formula; case; theory; remark; activation barrier relative to the adsorbed reactant [eV]; transition-state energy referenced to the vapor-phase reactant [eV]
the reaction AlH2(iPr-amd)* → AlH(iPr-amd)* + H* on Co(0001); iPr-amd: N,N'-diisopropylacetamidinate; RPBE//rev-vdW-DF2; the top lies below the separated reactants or products; -0.01; -0.10